DFT results

CaSnSe2 in R-3m, (10-14) surface by r²SCAN+rVV10 => surface energy γ 0.4 J m-2
HfNiBi in #216, (3 3 1) surface, no spin by r²SCAN+rVV10 => surface energy γ 1.1 J m-2
Tm4N3S in #166, (01-15) surface by r2SCAN => surface energy γ 1.4 J m-2
Si2Te in Pmmn, (001) surface by r²SCAN+rVV10 => surface energy γ 0.2 J m-2
Ru7B3 in #186, (21-30) surface by PBEsol => surface energy γ 3.1 J m-2
Ni15Zn4Ge in #123, (0 0 1) surface by r2SCAN => surface energy γ 2.1 J m-2
SrTi2O5 in #59, (1 0 1) surface by r2SCAN => surface energy γ 0.9 J m-2
YPtSi in Pnma, (210) surface by r2SCAN => surface energy γ 1.5 J m-2
RbYMnWO6 in #4, (0 0 1) surface by r²SCAN+U+rVV10 => surface energy γ 0.6 J m-2
SrAu4Cd2 in I4/mmm, (001) surface by r2SCAN => surface energy γ 0.8 J m-2
CaPd2Ag in #139, (1 1 2) surface by r2SCAN => surface energy γ 1.1 J m-2
ordered RbK0.125Na1.875SbSe4 in #82, (3 0 1) surface by r2SCAN (remark: perhaps lowered by a distortion) => surface energy γ 0.3 J m-2